Simulation summary

Compound & Symmetry & System & Method & Volume per atom [A^3/atom] \\
\hline
NbVO₅ & Pnma, No. 62 & (001)-plane biaxial strain: +1.2% & PBEsol & 17 \\